Calculated properties

compound; functional; work of separation W_sep [J/m2]; shortest film–substrate distance [Å]; interface dipole Δ [eV]
cubic RbI(100) deposited on orthorhombic BaI2(100); r²SCAN+rVV10; 0.232; 3.44; -0.981